DFT results

With v2-sregTM, we obtain for GaInSe2Te in Cm, #8 a calculated E_g of 0.00 eV.